Simulation summary

Task: estimate the GGA-PBEsol result for SrZrO3 in Imma.
Answer: formation enthalpy -3.41 eV per atom
Measurements on SrZrO3 (Pnma) find a formation enthalpy of -1767.3 kJ/mol, or -3.6634 eV/atom (298 K).